{"compound": "monoclinic S4SnTi", "space_group": "P2/m", "method": "PBE", "near-Fermi-level density of states (DOS, window half-width ≈ 0.4 eV) [states/eV per atom]": 0.202}
{"compound": "rhombohedral ordered In0.5Al0.5P0.5Sb0.5", "space_group": "R3m", "system": "antimony-site germanium, 25% Ge", "method": "PBEsol", "near-Fermi-level density of states (DOS, window half-width ≈ 0.4 eV) [states/eV per atom]": 0.143}
{"compound": "tetragonal ferrosoferric oxide", "space_group": "I41/amd", "method": "LDA", "near-Fermi-level density of states (DOS, window half-width ≈ 0.4 eV) [states/eV per atom]": 0.491, "spin polarization around the Fermi energy [%]": -77.00, "maximum local spin moment [Bohr magnetons]": 3.676, "expt.": "Fe3O4 (Fd-3m): ordered moment 4 μB (powder, for Fe, 298 K, A (tetrahedral) site, room temperature uncertain)"}
{"compound": "SnSi2Ge3", "space_group": "P3m1", "system": "neutral Si vacancy (site 2 of 2), 24-atom cell", "method": "PBEsol", "near-Fermi-level density of states (DOS, window half-width ≈ 0.4 eV) [states/eV per atom]": 0.239}
{"compound": "cubic ordered Sn0.5Ge0.5", "space_group": "F-43m", "method": "PW91", "near-Fermi-level density of states (DOS, window half-width ≈ 0.4 eV) [states/eV per atom]": 0.076}
{"compound": "Ga3Al3N5P", "space_group": "P3m1", "system": "neutral Ga vacancy (site 1 of 3), 36-atom cell", "method": "LDA", "near-Fermi-level density of states (DOS, window half-width ≈ 0.4 eV) [states/eV per atom]": 0.218}
{"compound": "tetragonal C2HfNb", "space_group": "P4/mmm", "system": "hafnium-site zirconium, 1 in 8", "method": "TPSS", "near-Fermi-level density of states (DOS, window half-width ≈ 0.4 eV) [states/eV per atom]": 0.280}
{"compound": "NbV2C3", "space_group": "Immm", "method": "WC", "near-Fermi-level density of states (DOS, window half-width ≈ 0.4 eV) [states/eV per atom]": 0.526}